{"formula": "Si(100)-(2×1), with one H on each dimer atom", "case": "band of the C-C stretch of CH3 bonded to C (the lower in wavenumber of 2 such; 2 modes per cell) at the reacting site after the step Si-H* + Ir(acac)3 → Si-Ir(acac)2* + Hacac, 1.2 nm² cell", "xc": "rev-vdW-DF2", "remark": "the product may have lower forms", "intensity-weighted harmonic frequency ΣI_iω_i/ΣI_i [cm-1]": 940}